Crystal & Case & Functional & Remark & Et − Ev (+2/+1), Ge [eV] & Et − Ev (+1/0), Ge [eV] \\
\hline
O interstitial close to the Ge(001)/HfO₂ interface & 1.1 Å into the Ge from interface 1, the upper (001) face of Ge against HfO2, bonded to 2 Ge at charge +2, bonded to 1 Ge + 1 Hf at charge -2 & HISS & one site in one model; a metastable level in HSE06; includes a wider rearrangement of the stack; not converged with the cell's size; the same calculation in HSE06 missed its lab check & 0.89 & 0.33 \\